Calculations on alpha-silver aluminium oxide ((10-10)-plane biaxial strain: +1.5%) with GW (G0W0 from HSE06) yield a calculated minimum direct energy gap of 4.402 eV.
With RPA@r2SCAN, we obtain for ordered CsK0.5Rb0.5AuP (Pm) a formation energy referenced to the P21/m phases of CsRbAuP and CsKAuP of -2.058 meV/atom.
Calculations on pyrite-type zinc diselenide with PBEsol yield a calculated electronic band gap of 0.68 eV.
Calculations on BaZnAsH (P4/nmm) with HSE06 yield a ΔH_f of -0.76 eV atom⁻¹.
With HSE03, we obtain for RuNi2Cu (P-6m2) a DOS near E_F (about ±0.2 eV) of 0.685 states/eV per atom and an avg. Fermi velocity v_F of 4.860 10⁵ m/s.
Calculations on ScNiAs (F-43m) with r2SCAN yield a ΔH_f of -1.10 eV atom⁻¹.
Calculations on CsRb2Au3As2 (R-3m) with LDA yield a CBM effective mass of 0.15 m₀.
Calculations on Cs4Pt2S2TeSe (Cm) (at 6 GPa) with r2SCAN yield a cell parameter a of 8.174 Å, a cell length b of 10.32 Å, a lattice parameter c of 7.471 Å, a volumetric mass density of 7.070 g/cm^3, a mean NN distance of 2.795 Å and a shortest Se–neighbor distance in the first coordination shell of 2.460 Å.
With PET-MAD-S 1.6 (machine-learned potential), we obtain for CaPbF4 (P4/mmm) an atomic volume of 15.4 A^3/atom.
Calculations on Sn6O (P-31m) with HSE06 (remark: without LO-TO splitting) yield a top zone-centre optical mode of 132 cm^-1.
Calculations on SrZnCdGeSi (C2) with r2SCAN (remark: doubtful: the cell and its end members may not have kept one structure) yield a formation energy referenced to the I4mm phases of SrZn2GeSi and SrCd2GeSi of 27.72 meV/atom.
With HSE06+D3, we obtain for diantimony trisulfide (Sb2S3) (R-3m) a cell parameter a of 3.868 Å, a lattice parameter c of 28.20 Å, a volumetric mass density of 4.630 g/cm^3 and a mean NN distance of 2.688 Å. Measurements on Sb2S3 (Pnma) find a density of 4610 kg/m³.
Calculations on strontium metavanadate (SrV2O6) (C2/m) ((010)-plane biaxial strain: +2.4%) with r2SCAN+D3(BJ) (remark: without LO-TO splitting) yield a top zone-centre optical mode of 938 cm^-1.
With PBEsol, we obtain for Sc4IrAg3 (P4/mmm) an atomic volume of 18.5 A^3/atom.
With PBEsol, we obtain for Ba2PtH4 (I4/mmm) a lowest optical phonon frequency at Γ (imaginary shown as negative) of 61.37 cm^-1.
Calculations on Rb2Cd2SSe2 (C2/m) with PET-OMAD-S (machine-learned potential) yield a G_H of 9.06 GPa, a polycrystalline Young's modulus (Hill) of 23.78 GPa, a ν_VRH of 0.312, a speed of sound (longitudinal, polycrystalline) of 2.704 km/s, a v_t (polycrystal) of 1.413 km/s and an elastic-constant Debye temperature T_D of 150.4 K.